amorphous InGaZnO4 (a-InGaZnO4), O atom (bonded to 1 In and 3 Zn; 3.52 Å from the defect) at interstitial H (charge +1; as a hydroxyl; nearest metals Zn at 2.2 Å, Ga at 2.3 Å, In at 2.4 Å, In at 2.6 Å and Zn at 2.7 Å) | r2SCAN (remark: such values missed their lab check; a learned potential made the glass) | C_Q(¹⁷O) 1.85 MHz | η (EFG) 0.29